compound; symmetry; system; functional; remark; surface energy γ [J m-2]
Ca-Pd-In compound Ca2PdIn; P4/mmm, no. 123; (1 1 0)-oriented surface, film thickness 7.4 Å; DFT-r2SCAN; -; 0.79
Rh-In compound Rh2In3; P-3m1, no. 164; (0001)-oriented surface, film thickness 10.9 Å; DFT (LDA); doubtful: it includes the strain energy of another functional's geometry; 1.15
Pd-Ag compound PdAg3; Pmmn, no. 59; (1 0 0)-oriented surface, film thickness 9.3 Å; BLYP; -; 0.63
potassium silver fluoride (KAgF3); Pnma, no. 62; (1 0 0)-oriented surface, film thickness 6.2 Å; DFT-r2SCAN; -; 0.28
Pd-Al compound PdAl2; Fm-3m, no. 225; (1 1 0)-oriented surface, film thickness 6.2 Å; DFT-PBEsol; -; 1.46
ZrAuIn; P63/mmc; (11-20) surface, 9.6 Å film; DFT-HSE06; doubtful: it includes the strain energy of another functional's geometry; 1.23
WPtNi2; I-4m2; (100) surface, 7.3 Å film; vdW-DF-C09; doubtful: it includes the strain energy of another functional's geometry; 3.34
hafnium tungsten iridium oxide (Hf2WIrO8); Cmm2, no. 35; (0 1 0)-oriented surface, film thickness 10.2 Å; MACE-MPA-0 (machine-learned potential); -; 0.75
V2FePt6; P-62m; (10-10) surface, 19.1 Å film; DFT-r2SCAN; not the ground state; 2.12
CaZn2Bi2; P-3m1; (10-11) surface, 3.5 Å film; DFT-HSE06; doubtful: it includes the strain energy of another functional's geometry; 0.35
YScAs; P4/nmm; (101) surface, 14.4 Å film; DFT-r2SCAN; -; 1.64
Co2AgAl; P-6m2; (11-20) surface, 8.0 Å film; PET-OMat-S (machine-learned potential); -; 1.30
gallium bismuth telluride (GaBiTe2); R-3m, no. 166; (10-10)-oriented surface, film thickness 3.8 Å; PET-MAD-S 1.6 (machine-learned potential); -; 0.36
Sc4Te4Se; C2/m, no. 12; (1 1 0)-oriented surface, film thickness 11.3 Å; SG4; doubtful: it includes the strain energy of another functional's geometry; 1.00
Ru-Pt-Ni compound RuPtNi2; I-4m2, no. 119; (1 0 0)-oriented surface, film thickness 7.3 Å; DFT-PBEsol; -; 2.77
Ta2PtPd4; C2/m; (100) surface, 13.3 Å film; DFT-r2SCAN; -; 2.23
Ge5S2Se2Te; Cm, no. 8; (0 1 0)-oriented surface, film thickness 5.9 Å; DFT-r2SCAN; doubtful: it includes the strain energy of another functional's geometry; 0.30
Mg2TaN3; C2/m; (010) surface, 4.6 Å film; optPBE-vdW; -; 3.52
CsSrBi; P4/nmm; (101) surface, 9.6 Å film; DFT (LDA); doubtful: it includes the strain energy of another functional's geometry; 0.34
Pd4P; I41/a; (110) surface, 3.6 Å film; MACE-MPA-0 (machine-learned potential); -; 1.15
CdHg4SSe4; I-4m2, no. 119; (1 0 0)-oriented surface, film thickness 6.4 Å; vdW-DF2; doubtful: it includes the strain energy of another functional's geometry; 0.27
rubidium magnesium chromium bromide (RbMgCrBr6); P312, no. 149; (11-20)-oriented surface, film thickness 10.0 Å; DFT-PBEsol; -; 0.24
La-Rh-Ga compound La2RhGa; P2_1/m, no. 11; (0 1 0)-oriented surface, film thickness 7.8 Å; PET-OMAD-S (machine-learned potential); -; 0.79
cesium thallium telluride (CsTlTe); P3m1, no. 156; (11-20)-oriented surface, film thickness 14.9 Å; DFT-r2SCAN; -; 0.12
MgAg2GeSe4; I-4, no. 82; (1 0 0)-oriented surface, film thickness 5.9 Å; DFT-r2SCAN; -; 0.38
Hf2NiZnN; P4/nmm; (100) surface, 8.5 Å film; HSE12; doubtful: it includes the strain energy of another functional's geometry; 1.68
potassium iridium sulfide (KIrS2); P-3m1, no. 164; (11-20)-oriented surface, film thickness 14.7 Å; PET-MAD-S 1.6 (machine-learned potential); -; 0.93
stannite CuZn2InS4; -; (1 0 0)-oriented surface, film thickness 10.8 Å; DFT (LDA); doubtful: it includes the strain energy of another functional's geometry; 1.21
manganese oxide (MnO2); Fd-3m, no. 227; (0 0 1)-oriented surface, film thickness 8.0 Å; vdW-DF2; "not the ground state; doubtful: it includes the strain energy of another functional's geometry"; 1.02
Y-Pt-Zn-Al compound YPtZnAl2; I4mm, no. 107; (1 0 0)-oriented surface, film thickness 8.2 Å; DFT-HSE06; doubtful: it includes the strain energy of another functional's geometry; 1.41
Ag2HgGeS2Se2; Fmm2, no. 42; (1 1 0)-oriented surface, film thickness 11.5 Å; PET-MAD-S 1.6 (machine-learned potential); -; 0.41
V-Ga-Al compound V5GaAl2; I4/mmm, no. 139; (1 0 0)-oriented surface, film thickness 5.5 Å; BEEF-vdW; doubtful: it includes the strain energy of another functional's geometry; 2.06